N(CH3)2* → CH3NCH2* + H* on Si-precovered Co/Si-terminated CoSi(100) (12.8 Si/nm²) (A = 1.17 nm²) was studied in optB88-vdW//rev-vdW-DF2 (remark: not checked against measurements; the surface itself rearranges), where its ΔE of reaction with adsorbates at infinite separation equals 0.13 eV.